compound  space group  case  method  remark  result
baddeleyite (zirconia)  -  point defect Cu_{Zr}  DD-RSH-CAM  -  d_NN(Cu–O) at q = -2 1.91 Å; Cu off-site displacement, q = -2 0.65 Å; d_NN(Cu–O) at q = -3 2.03 Å; Cu off-site displacement, q = -3 0.46 Å
corundum-type gallium oxide  -  point defect Cu_{Ga}  DFT (r2SCAN)  -  d_NN(Cu–O) at q = -2 1.94 Å; Cu off-site displacement, q = -2 0.58 Å
cubic strontium titanate  Pm-3m  point defect Cu_{Ti}  DFT (r2SCAN)  -  d_NN(Cu–O) at q = -1 1.98 Å; Cu off-site displacement, q = -1 0.00 Å; d_NN(Cu–O) at q = -3 2.01 Å; Cu off-site displacement, q = -3 0.08 Å
tetragonal barium titanate  -  point defect Cu_{i}  hybrid DFT (HSE06)  the perfect host is probably unstable at 0 K  d_NN(Cu–O) at q = +3 1.81 Å; d_NN(Cu–O) at q = +2 1.92 Å; d_NN(Cu–O) at q = +1 2.03 Å